Computed values

When the reaction [CHO2]* + HfCp(NMe2)3 → NMe2* + [CHO2]Hf(C5H5)(NMe2)2 (HfCp(NMe2)3 = (cyclopentadienyl)tris(dimethylamido)hafnium) at a full inhibitor layer of HCOOH (bound by HCOOH + OH* → CHO2* + H2O; 4.1 per nm²), less one molecule per cell, on amorphous SiO2 surface bearing 4.1 OH groups per nm² (at a gas pressure of 10 Pa, in a 1.45 nm² simulation cell) is calculated with transition-state theory on HSE06-D3(BJ)//r2SCAN+rVV10 (remark: not checked against measurements; from a constrained structure, not a true saddle; one patch of a glass that a learned potential made; the separated products may be too high; the slab has a lower form; with estimated vibrations), the log10(net TOF / s⁻¹) at 150 °C, without competing reactions is -4.7, the log10(net TOF / s⁻¹) at 250 °C, without competing reactions is -4.8 and the log10(net TOF / s⁻¹) at 350 °C, without competing reactions is -4.8.
We ran transition-state theory on rev-vdW-DF2//r2SCAN+rVV10 on the reaction N-H* + Hf(MeCp)2Me(OMe) → N-Hf(MeCp)2Me* + MeOH (Hf(MeCp)2Me(OMe) = methoxo(methyl)bis(methylcyclopentadienyl)hafnium) at a full inhibitor layer of butanal (bound by butanal → C4H8O*; 0.9 per nm²) on amorphous Si3N4 with surface densities of 4.3 NH2 and 4.3 NH per nm² (at a gas pressure of 10 Pa, in a 1.16 nm² simulation cell) (remark: not checked against measurements; its edge-sharing tetrahedra may be unusually reactive; one patch of a glass that a learned potential made; the slab has a lower form; with estimated vibrations) and found that its log10(net TOF / s⁻¹) at 150 °C, without competing reactions is -7.8, its log10(net TOF / s⁻¹) at 250 °C, without competing reactions is -7.2 and its log10(net TOF / s⁻¹) at 350 °C, without competing reactions is -6.7.